Simulation summary

bare TiN(100), reaction RuCpEt(CO)2 → Ru(C5H5)(CO)2* + Et* (RuCpEt(CO)2 = dicarbonyl(cyclopentadienyl)(ethyl)ruthenium) at a full inhibitor layer of acetic acid (bound by AcOH → C2H3O2* + ½ H2; 5.6 per nm²), 1.78 nm² cell, gas at 10 Pa by transition-state theory on optB88-vdW//r2SCAN+rVV10 (remark: not checked against measurements; a product has no bond to the surface, and might desorb; an unconfirmed saddle; other bonds change too; with estimated vibrations) → common logarithm of the rate coefficient for the reverse process (per second) at 250 °C 9.3
clean tungsten (110) surface, reaction MoCl5 → MoCl5* (between the inhibitors) at a full inhibitor layer of FC6H4NH2 (bound by FC6H4NH2 → C6H5NF* + ½ H2; 2.7 per nm²), cell footprint 1.48 nm², gas pressure set to 10 Pa by transition-state theory on rev-vdW-DF2//r2SCAN+rVV10 (remark: not checked against measurements; each molecule is taken to wait as the bound ion; from a constrained structure, not a true saddle; its electronic state is in doubt; the inhibitors move aside, over an unknown barrier; the top may be a constrained point on the way into the layer; with estimated vibrations) → common logarithm of the rate coefficient for the reverse process (per second) at 400 °C -12.5
clean ruthenium (0001) surface, reaction [C4H7O]* + MoO2Cl2 → Cl* + [C4H7O]MoO2Cl* at a full inhibitor layer of butanal (bound by butanal → C4H7O* + ½ H2; 3.8 per nm²), cell footprint 1.57 nm², gas pressure set to 10 Pa by transition-state theory on r2SCAN+rVV10 (remark: not checked against measurements; from a constrained structure, not a true saddle; with estimated vibrations) → common logarithm of the rate coefficient for the reverse process (per second) at 400 °C 11.8